Task: estimate the optB86b-vdW result for monoclinic PtNi3Ge4 (Pm) (+0.75% biaxial strain in the (100) plane).
Answer: computed band-gap energy 0.00 eV

Task: estimate the MS2 result for Au3AgSn4 (Pmma) (on the lattice of Au3CuSn4).
Answer: computed band-gap energy 0.00 eV